Compound; System; Functional; Theoretical lowest direct bandgap [eV]; experimental value
zinc-blende cadmium(II) telluride; +0.8% uniaxial strain along [110]; DD-RSH-CAM+SOC; 1.477; unstrained CdTe (F-43m): band gap 1.5 eV (bulk)